According to r2SCAN meta-GGA, Hf2CoN2 [Fmmm] has a volume per atom of 11.6 A^3/atom. At the HSE06 hybrid DFT level, a neutral vacancy on the oxygen sublattice (site 2 of 5) in Sc2HfSiO7 [Cm] (44-atom cell) shows a computed max. energy gap near E_F of 3.526 eV and a computed E_LUMO − E_HOMO of 2.617 eV. At the GGA-PBEsol level, neutral antisite sulfur on the tellurium sublattice in In2STe2 [Cm] (35-atom cell) shows a computed max. energy gap near E_F of 0.903 eV and a computed E_LUMO − E_HOMO of 0.903 eV. At the WC level, NaLiMn2Cl6 [R3] (remark: doubtful) shows a reciprocal of the direction-averaged inverse hole effective mass of 3.607 m_e. According to MACE-MPA-0+D3(BJ) (machine-learned potential), Hf2Pt2AlSb [I-42d] has an isotropic shear modulus μ (Hill approximation) of 61.17 GPa, a Young's modulus (Voigt–Reuss–Hill average) of 163.0 GPa, an elastic tensor component C11 of 231.8 GPa, an elastic tensor component C12 of 131.1 GPa, an elastic tensor component C13 of 125.9 GPa and an elastic tensor component C33 of 230.0 GPa. According to WC, L12 Pt3Sn [Pm-3m] has an average DOS within approximately ±0.4 eV of the Fermi level of 0.336 states/eV per atom. According to MACE-MPA-0 (machine-learned potential), the (11-20) facet of Pb2CdSe2Te [P-3m1] (8.6 Å film) has a γ_surf of 0.13 J m⁻². According to DFT-LDA, BaSr [P63/mmc] has an average DOS within approximately ±0.4 eV of the Fermi level of 1.583 states/eV per atom. At the vdW-DF-cx level, Sr6Sn2O [P-3m1] shows a computed energy gap of 0.00 eV. At the DFT-LDA level, NaNiO2 (sodium nickelate) [Pmmn] shows an average DOS within approximately ±0.2 eV of the Fermi level of 0.276 states/eV per atom. According to SevenNet-0 (machine-learned potential), neutral antisite aluminum on the zinc sublattice in ZnAl [P4/nmm] (32-atom cell, Al-rich) has an E_form of 0.07 eV. According to TASK, the (100) surface of Na2PtS2 [Cmc21] (5.3 Å film) has a work function φ of 4.09 eV. At the r2SCAN meta-GGA level, silicon-site tin in 2H-silicon carbide (1 in 24) shows a strong-absorption onset (α = 10 μm⁻¹) of 5.205 eV, an optical reflectivity at a wavelength of 589 nm of 20.71 %, an index of refraction at 589 nm of 2.670, an Im(ñ) at 589 nm of 0.000, an index of refraction at 193 nm of 4.283 and an Im(ñ) at 193 nm of 1.528. According to r2SCAN meta-GGA, the (100) facet of FePt2Ni [I-4m2] (5.6 Å film) has a mean distance to the closest neighbouring atom of 2.558 Å, a slab thickness between the outermost nuclei of 3.734 Å and a shortest nearest-neighbor distance of 2.509 Å. At the r2SCAN-L level, a neutral vacancy on the nitrogen sublattice (site 1 of 5) in InGa5N5Sb [P3m1] (36-atom cell, from the pure elements) (remark: doubtful: it includes the strain energy of another functional's geometry) shows an E_form of 2.52 eV. According to GGA-PBEsol, Ti3FeRh2 [P4/mmm] (remark: without LO-TO splitting) has a maximum zone-center phonon frequency (no LO-TO splitting) of 307 cm-1. According to HSE03, the (111) surface of PdTl2Cl6 [Fm-3m] (11.2 Å film) has a computed energy gap of 2.26 eV. According to GGA-PBEsol, the (10-10) facet of BaMgAu2Zn2 [P-3m1] (15.6 Å film) has a γ_surf of 1.05 J m⁻². According to GGA-PBEsol, YHfP2 [R-3m] has a volume per atom of 19.4 A^3/atom. According to HISS, titanium-site lead (site 1 of 6) in Ti6V2CN3 [Cm] (1 in 18) has an average DOS within approximately ±0.4 eV of the Fermi level of 0.385 states/eV per atom. According to GGA-PBEsol, Rh5NiAl4 [P4/mmm] has an average DOS within approximately ±0.4 eV of the Fermi level of 0.573 states/eV per atom, a spin polarisation in the vicinity of the Fermi level of -37.72 % and a maximum local spin moment of 0.828 Bohr magnetons. At the r2SCAN+SOC level, a neutral Ga-on-Y antisite (next to 3 Ga and 4 Pt) in Y4PtGa3 [P1] (32-atom cell) shows an average DOS within approximately ±0.4 eV of the Fermi level of 0.651 states/eV per atom. According to GGA-PBEsol, neutral antisite niobium on the rhodium sublattice in Nb2RhCo2 [P4/mbm] (30-atom cell) has an average DOS within approximately ±0.4 eV of the Fermi level of 0.800 states/eV per atom. At the MACE-MPA-0 (machine-learned potential) level, ScURe4 [P63mc] shows a formation energy from the elements of -0.07 eV per atom.